Computed values

We ran GLLB-SC on CsCu2Cl3 [Cmcm] and found that its orientationally averaged effective hole mass (harmonic average) is 2.710 m_e. When MnFeP [P4/nmm] is calculated with PET-OMat-S (machine-learned potential), the cell volume per atom is 11.5 A^3/atom. When Rh6PbGe [P-6m2] is calculated with SevenNet-0 (machine-learned potential) (remark: without LO-TO splitting), the highest optical phonon frequency at Γ is 203 cm^-1. We ran HSE06@PBE on Si2N2O [Cmc21] (at 10 GPa) and found that its theoretical E_gap is 6.97 eV. When TaMoS2Se2 [P3m1] is calculated with PBE+D3(BJ), the cell volume per atom is 19.2 A^3/atom. We ran DFT (PBEsol) on CeCdCuO4 [I4mm] (+1.5% uniaxial strain along [110]) and found that its electronic density of states near the Fermi level (within about 0.2 eV) is 0.166 states/eV per atom, its strain energy is 2.055 meV/atom and its axial stress under uniaxial loading (tensile positive) is 3.778 GPa. When Cs2Sn2Cl3I3 [Pmmm] is calculated with HSE06@PBE (remark: doubtful: the step to a band edge, which was taken from another method's bands, may not hold here), the theoretical E_gap is 0.84 eV. When ordered In0.5Al1.5O3 [R3] is calculated with PBE0, the theoretical Eg (direct) is 6.047 eV. We ran GFN1-xTB (tight binding) on wurtzite GaAs [P63mc] and found that its min. optical phonon freq. at Γ (imag. as negative) is 47.17 cm^-1. We ran HSE06@PBE on ordered HfS1.5Se0.5 [Cm] and found that its theoretical Eg (direct) is 0.855 eV. When CaAgFeF6 [P-31c] is calculated with PBE+U, the formation energy is -2.86 eV atom⁻¹. When K3W4O12 [Im-3m] (under 12 GPa pressure) is calculated with DFT (PBEsol), the cell volume per atom is 11.8 A^3/atom. We ran hybrid DFT (HSE06) on a sheet of InSbSeTe2 (on the lattice of BiSbSeTe2) and found that its theoretical E_gap is 0.74 eV. When TiWRu2 [P4/mmm] is calculated with revPBE, the electronic density of states near the Fermi level (within about 0.2 eV) is 0.683 states/eV per atom and the ⟨vF⟩ is 4.766 10⁵ m/s. When Hg2AsF [R3m] (at 2 GPa) is calculated with DFT (PBE), the cell volume per atom is 24.6 A^3/atom. We ran DFT (PBEsol) on FePd [Pm-3m] (remark: not the ground state) and found that its electronic density of states near the Fermi level (within about 0.2 eV) is 1.455 states/eV per atom, its ⟨vF⟩ is 2.816 10⁵ m/s, its spin polarization around the Fermi energy is -83.30 % and its maximum atom-resolved spin moment is 3.038 μ_B. Measurements on FePd (P4/mmm) find an ordered moment of 2.9 μB (for Fe, neutron diffraction).